DFT results

r2SCAN on r2SCAN+rVV10 geometries predicts that a surface Zr atom (bonded to 6 O, and to N of the adsorbate; 1.0 Å below the adsorbate-free surface's top heavy atom; one of 3 alike) beside intact adsorbed ZrCp(NMe2)3 on clean (-111) face of ZrO2 in the monoclinic phase (surface coverage 0.75 nm⁻²) has a Zr Bader charge (ground state) of 2.63 e, a final-state Bader charge of Zr, including the core-hole charge of 2.65 e and a range of initial-state Zr 3d5/2 core-level shifts among like atoms (max − min) of 0.39 eV.